{"compound": "TaNbC2", "space_group": "P-6m2", "method": "LDA", "density of states within about 0.4 eV of the Fermi level [states/eV per atom]": 0.423}
{"compound": "trigonal Hg3S2Te", "space_group": "P3m1", "system": "(11-20) surface plane, thickness t = 8.8 Å", "method": "SCAN", "remark": "doubtful: it includes the strain energy of another functional's geometry", "surface energy [J/m²]": 0.1}
{"compound": "tetragonal Ca3BN3", "space_group": "P4/mmm", "system": "(1 1 0) surface plane, thickness t = 5.1 Å", "method": "SevenNet-l3i5 (machine-learned potential)", "surface energy [J/m²]": 0.5}
{"compound": "cubic gold", "space_group": "Fm-3m", "system": "substitutional Ga dopant, 6.25% Ga doping", "method": "PBE", "remark": "doubtful: the k-mesh, or the interpolation on it, may be too coarse", "density of states within about 0.4 eV of the Fermi level [states/eV per atom]": 0.315}
{"compound": "rhombohedral ordered MoS1.5Se0.5", "space_group": "R3m", "system": "Ga substitutional on Mo (next to 6 S), 1 out of 8", "method": "PBE+D3(BJ)", "lattice constant a [Å]": 3.236, "lattice constant c [Å]": 35.64, "mean distance from the doped site to its 6 nearest neighbours [Å]": 2.454, "change in volume per atom [%]": 1.078}
{"compound": "TaNbVN3", "space_group": "P-6", "method": "PBEsol", "volume [Å³ per atom]": 10}
{"compound": "orthorhombic ordered Mg0.5Zn0.5O", "space_group": "Pmn21", "system": "Cu substitutional on Zn, 1 out of 8", "method": "PBE", "lattice constant a [Å]": 3.304, "lattice constant b [Å]": 5.686, "lattice constant c [Å]": 5.221, "mean distance from the doped site to its 4 nearest neighbours [Å]": 2.014, "change in volume per atom [%]": -0.133}
{"compound": "half-Heusler YAuSn", "space_group": "F-43m", "system": "(1 1 0) surface plane, thickness t = 4.7 Å", "method": "PBE", "theoretical band gap [eV]": 0.4}
{"compound": "trigonal Cd3S2Se", "space_group": "P3m1", "method": "PBEsol0", "theoretical widest gap near the Fermi level [eV]": 2.263, "theoretical gap between filled and empty levels [eV]": 2.263}
{"compound": "Fe3CuCo4Mn4Ni4", "space_group": "I4mm", "method": "PBEsol", "remark": "doubtful: it includes the strain energy of another functional's geometry", "energy of mixing from FeCoMnNi and CuCoMnNi in the P4mm structure [meV/atom]": -8.168}
{"compound": "trigonal Hf2ZrTa3N6", "space_group": "P3m1", "method": "r2SCAN", "density of states within about 0.4 eV of the Fermi level [states/eV per atom]": 0.286}
{"compound": "hexagonal NbWO4", "space_group": "P-6m2", "system": "neutral O-site vacancy (next to 3 Nb), simulation box of 24 atoms", "method": "r2SCAN", "remark": "doubtful", "density of states within about 0.4 eV of the Fermi level [states/eV per atom]": 0.318}
{"compound": "HgPSe3", "space_group": "C2/c", "system": "sheet, 2 layers", "method": "HSE06@PBE", "theoretical smallest direct gap [eV]": 2.052}
{"compound": "tetragonal IrCo2Pt", "space_group": "I-4m2", "system": "(1 0 0) surface plane, thickness t = 5.5 Å", "method": "PBEsol", "work function [eV]": 5.2}
{"compound": "orthorhombic Sb2S2BrI", "space_group": "Pmn21", "method": "PBE+D3(BJ)", "theoretical smallest direct gap [eV]": 1.742}
{"compound": "rutile CrO2", "space_group": "P42/mnm", "system": "(001) surface, 7.2 Å film", "method": "PBEsol", "work function [eV]": 5.9}
{"compound": "tetragonal ordered Mg0.2Hg0.8Te", "space_group": "I-4m2", "system": "(1 0 0) surface plane, thickness t = 9.2 Å", "method": "PBEsol", "electron affinity [eV]": 4.3}
{"compound": "cubic RhAl3", "space_group": "Pm-3m", "system": "(1 1 1) surface plane, thickness t = 17.7 Å", "method": "rSCAN", "theoretical band gap [eV]": 0.0}
{"compound": "WZ gallium(III) arsenide", "system": "(11-20) surface plane, thickness t = 10.1 Å", "experiment": "GaAs (F-43m): ionisation energy 5.47 eV (vacuum-cleaved surface)", "method": "RPBE", "ionization potential [eV]": 5.0}
{"compound": "monoclinic TiSnSSe3", "space_group": "Pm", "system": "As substitutional on Se (site 1 of 3), 16.7% As doping", "method": "r²SCAN+D3(BJ)", "lattice constant a [Å]": 6.608, "lattice constant b [Å]": 3.688, "lattice constant c [Å]": 6.588, "mean distance from the doped site to its 3 nearest neighbours [Å]": 2.637, "change in volume per atom [%]": 6.475}
{"compound": "monoclinic ordered GeS0.5Se0.5", "space_group": "Cm", "system": "(0 1 0) surface plane, thickness t = 7.7 Å", "method": "HSEsol", "electron affinity [eV]": 4.0}
{"compound": "rhombohedral ordered Mg0.5Cd0.5Te", "space_group": "R3m", "system": "Zn substitutional on Mg, biaxial ε∥ = -2% in (0001) ({111} in cubic indices), 1/7 substitution", "method": "HSE06@PBE", "theoretical widest gap near the Fermi level [eV]": 2.171, "theoretical gap between filled and empty levels [eV]": 2.171}
{"compound": "orthorhombic bismuth triselenide", "space_group": "Pnma", "system": "(0 1 0) surface plane, thickness t = 6.2 Å", "experiment": "bulk Bi2Se3 (tetradymite type, R-3m): band gap 0.28 eV", "method": "HSE06@PBE", "theoretical smallest direct gap [eV]": 1.862}
{"compound": "Sn2Si3C5", "space_group": "P3m1", "method": "r2SCAN", "theoretical band gap [eV]": 1.0}
{"compound": "tetragonal ordered Ge0.1Si0.9", "space_group": "I-4m2", "system": "Ga substitutional on Si (site 4 of 5), 5.56% Ga doping", "method": "PBEsol", "lattice constant a [Å]": 3.852, "lattice constant c [Å]": 27.54, "mean distance from the doped site to its 4 nearest neighbours [Å]": 2.394, "change in volume per atom [%]": 0.627}
{"compound": "tetragonal SrHfZn2", "space_group": "P4/mmm", "system": "(1 1 0) surface plane, thickness t = 9.8 Å", "method": "MACE-MPA-0 (machine-learned potential)", "surface energy [J/m²]": 0.7}
{"compound": "rhombohedral CdAl2SO3", "space_group": "R-3m", "method": "r2SCAN", "lattice constant a [Å]": 6.259, "lattice constant c [Å]": 15.29}
{"compound": "cubic ordered In0.25Ga0.75Sb", "space_group": "P-43m", "method": "r2SCAN", "volume [Å³ per atom]": 30}
{"compound": "Rb4IrAuC4", "space_group": "P-3m1", "system": "(11-20) surface, 5.5 Å film", "method": "HSE06@PBE", "remark": "doubtful: the k-mesh, or the interpolation on it, may be too coarse", "theoretical band gap [eV]": 0.9}
{"compound": "monoclinic Cd3Zn2Se4Te", "space_group": "Cm", "method": "Stillinger-Weber (force field)", "lowest optical phonon at the zone centre (negative if imaginary) [cm⁻¹]": 71.65}
{"compound": "orthorhombic ordered TaAs0.5P0.5", "space_group": "Imm2", "system": "(0 1 0) surface plane, thickness t = 5.1 Å", "method": "PBEsol", "remark": "doubtful: it includes the strain energy of another functional's geometry", "surface energy [J/m²]": 2.8}
{"compound": "monoclinic HfZrNbN3", "space_group": "P21/m", "method": "MACE-MPA-0 (machine-learned potential)", "remark": "without LO-TO splitting", "highest zone-center phonon frequency [cm⁻¹]": 546}